gas-phase SiH2Cl2 activation by RhCl(PF3)2 through oxidative addition to yield RhH(SiHCl2)Cl(PF3)2 / r2SCAN-D4//ωB97X-D3(BJ) (remark: the same calculation in ωB97M-V missed its lab check on transition metals' reaction enthalpies) / reaction enthalpy at 298 K: -104.7 kJ/mol
the gas-phase protolysis Pt(acac)2 + HCl → Pt(acac)Cl + Hacac, Hacac: acetylacetone (enol), acac: acetylacetonate / r2SCAN-D4//ωB97X-D3(BJ) (remark: the same calculation in ωB97M-V missed its lab check on transition metals' reaction enthalpies) / reaction enthalpy at 298 K: 129.0 kJ/mol
gas-phase reaction Al(CH3CH(CH2)CH3)2(hfac) → Al(CH3CH(CH2)CH3)2 + hfac, hfac: hexafluoroacetylacetonate / ωB97M-V//PBE0-D3(BJ) (remark: not checked against measurements) / reaction enthalpy at 298 K: 593.2 kJ/mol
gas-phase reaction Sn(iPr)(NMe2)3 + NH3 → Sn(iPr)(NH2)(NMe2)2 + HNMe2 / r2SCAN-D4//PBE0-D3(BJ) (remark: not checked against measurements) / reaction enthalpy at 298 K: 1.5 kJ/mol
gas-phase reaction TeI2 + NH3 → TeI(NH2) + HI / r2SCAN-D4//PBE0-D3(BJ) (remark: not checked against measurements) / reaction enthalpy at 298 K: 82.2 kJ/mol
the gas-phase reaction Ir(MeCp)(cod) → IrH(cod) + cyclo[C(CH2)CHCHCHCH], cod: 1,5-cyclooctadiene / ωB97M(2)//PBE0-D3(BJ) (remark: not checked against measurements) / reaction enthalpy at 298 K: 393.4 kJ/mol
homogeneous gas-phase protolytic reaction between NbBr5 and N2H4 producing Nb(NH2NH)Br4 and HBr / r2SCAN-D4//ωB97X-D3(BJ) (remark: the same calculation in ωB97M-V missed its lab check on transition metals' reaction enthalpies) / reaction enthalpy at 298 K: -36.3 kJ/mol
homogeneous gas-phase protolytic reaction between B(CH3)3 and HCl producing BCl(CH3)2 and CH4 / CCSD(T)//ωB97X-D3(BJ) / reaction enthalpy at 298 K: -97.4 kJ/mol
gas-phase reaction ZrCl3 → ZrCl2 + Cl / r2SCAN-D4//PBE0-D3(BJ) (remark: not checked against measurements; a ground state's spin is unsure) / reaction enthalpy at 298 K: 513.8 kJ/mol
silyl-transfer reaction RhCl(CO)2 + SiHCl3 → Rh(SiCl3)(CO)2 + HCl in the gas phase / PW6B95-D3(BJ)//ωB97X-D3(BJ) (remark: not checked against measurements) / reaction enthalpy at 298 K: 5.8 kJ/mol
the gas-phase reaction SiH3(NMe2) → SiH4 + MeN=CH2 / ωB97M(2)//PBE0-D3(BJ) (remark: not checked against measurements) / reaction enthalpy at 298 K: 135.7 kJ/mol
gas-phase reaction Al(N(CH3)2)2Cp → Al(N(CH3)2)Cp + N(CH3)2 / RPBE//PBE0-D3(BJ) (remark: not checked against measurements) / reaction enthalpy at 298 K: 268.9 kJ/mol
gas-phase reaction ZrCl3(OiPr) → ZrHCl3 + Me2CO / ωB97M(2)//PBE0-D3(BJ) (remark: not checked against measurements) / reaction enthalpy at 298 K: 264.5 kJ/mol
gas-phase protolysis Ir(MeCp)(chd) + HCOOH → Ir(HCOO)(chd) + MeCpH, MeCpH: 1-methylcyclopentadiene, chd: 1,3-cyclohexadiene / r2SCAN-D4//ωB97X-D3(BJ) (remark: the same calculation in ωB97M-V missed its lab check on transition metals' reaction enthalpies) / reaction enthalpy at 298 K: 105.1 kJ/mol
gas-phase reaction IrCl(CO)3 → IrCl(CO)2 + CO / ωB97M(2)//PBE0-D3(BJ) (remark: not checked against measurements) / reaction enthalpy at 298 K: 146.9 kJ/mol
silyl-transfer reaction In(CH3)3 + SiHCl3 → In(SiCl3)(CH3)2 + CH4 in the gas phase / PW6B95-D3(BJ)//ωB97X-D3(BJ) (remark: not checked against measurements) / reaction enthalpy at 298 K: -67.2 kJ/mol
the gas-phase reaction Al(CH2CHCH2)Cl2 → Al(CH2CHCH)Cl + HCl / RPBE//PBE0-D3(BJ) (remark: not checked against measurements) / reaction enthalpy at 298 K: 212.2 kJ/mol
gas-phase reaction LaI3 + H2O → LaI2(OH) + HI / CCSD(T)//PBE0-D3(BJ) (remark: not checked against measurements) / reaction enthalpy at 298 K: 33.9 kJ/mol
gas-phase reaction SiFI3 → SiFI2 + I / optB88-vdW//PBE0-D3(BJ) / reaction enthalpy at 298 K: 265.9 kJ/mol
gas-phase reaction LaBr3 + H2O → LaBr2(OH) + HBr / ωB97M(2)//PBE0-D3(BJ) (remark: not checked against measurements) / reaction enthalpy at 298 K: 44.1 kJ/mol
gas-phase reaction Mo(CO)5 + Si(OH)(CH3)(OSiH3)2 → MoH(OSi(CH3)(OSiH3)2)(CO)5, second reactant: a molecular model of a silanol beside a methyl; surface modeled: a low-k organosilicate / PW6B95-D3(BJ)//ωB97X-D3(BJ) (remark: not checked against measurements; the product's new H bridges the metal and a ligand's carbon) / reaction enthalpy at 298 K: 17.6 kJ/mol
the gas-phase reaction SnMe3Et → SnHMe3 + C2H4 / r2SCAN-D4//PBE0-D3(BJ) (remark: not checked against measurements) / reaction enthalpy at 298 K: 110.1 kJ/mol
gas-phase HCl activation by Mo(CO)5 through oxidative addition to yield MoHCl(CO)5 / ωB97M-V//ωB97X-D3(BJ) (remark: this method missed its lab check on transition metals' reaction enthalpies) / reaction enthalpy at 298 K: -84.9 kJ/mol / Gibbs energy of reaction at 100 °C and 1 bar: -35.6 kJ/mol / Gibbs energy of reaction at 200 °C and 1 bar: -22.2 kJ/mol / Gibbs energy of reaction at 300 °C and 1 bar: -8.8 kJ/mol / Gibbs energy of reaction at 400 °C and 1 bar: 4.4 kJ/mol
gas-phase reaction WO(NMe2)4 → W(O)H(NMe2)3 + MeN=CH2 / ωB97M-V//PBE0-D3(BJ) (remark: not checked against measurements) / reaction enthalpy at 298 K: 108.0 kJ/mol / Gibbs energy of reaction at 298 K and 1 bar: 54 kJ/mol / Gibbs energy of reaction at 500 K and 1 bar: 17 kJ/mol / Gibbs energy of reaction at 700 K and 1 bar: -19 kJ/mol
gas-phase reaction WOCl2 → WCl2 + O / optB88-vdW//PBE0-D3(BJ) (remark: not checked against measurements; a ground state's spin is unsure) / reaction enthalpy at 298 K: 786.1 kJ/mol
gas-phase reaction cyclo[CH(CH2CH3)CH2CH2CH2CH2] → cyclo[CH2CH2CH2CH2CH] + C2H5 / rev-vdW-DF2//PBE0-D3(BJ) / reaction enthalpy at 298 K: 338.1 kJ/mol
the gas-phase protolysis Zn(CH3)2 + CH3OH → Zn(CH3O)(CH3) + CH4 / r2SCAN-D4//ωB97X-D3(BJ) / reaction enthalpy at 298 K: -64.7 kJ/mol
the gas-phase reaction Hf(MeCp)2Me(OMe) + NH3 → Hf(MeCp)2(NH2)(OMe) + CH4 / PBE0-D3(BJ) (remark: not checked against measurements) / reaction enthalpy at 298 K: -86.5 kJ/mol / reaction entropy at 298 K and 1 bar: -12 J/(mol K)
gas-phase reaction MoI3 + SiH4 → MoHI2 + SiH3I / ωB97M(2)//PBE0-D3(BJ) (remark: not checked against measurements) / reaction enthalpy at 298 K: 101.5 kJ/mol
gas-phase reaction Ni(dmap)2 → Ni(dmap)(CH3) + CH3N(CH3)CH2CHO, dmap: 1-dimethylamino-2-propoxide / rev-vdW-DF2//PBE0-D3(BJ) (remark: not checked against measurements; a ground state's spin is unsure) / reaction enthalpy at 298 K: 270.2 kJ/mol
ligand-exchange pathway from MoOCl3 + Al(CH3)3 to MoO(CH3)Cl2 + Al(CH3)2Cl in the gas phase / ωB97M-V//ωB97X-D3(BJ) (remark: not checked against measurements) / reaction enthalpy at 298 K: -81.8 kJ/mol / Gibbs energy of reaction at 100 °C and 1 bar: -81.6 kJ/mol / Gibbs energy of reaction at 200 °C and 1 bar: -82.2 kJ/mol / Gibbs energy of reaction at 300 °C and 1 bar: -82.9 kJ/mol / Gibbs energy of reaction at 400 °C and 1 bar: -83.8 kJ/mol
the gas-phase reaction ZnMe(tBu) → ZnHMe + Me2C=CH2 / PBE0-D3(BJ) (remark: not checked against measurements) / reaction enthalpy at 298 K: 77.2 kJ/mol / reaction entropy at 298 K and 1 bar: 153 J/(mol K)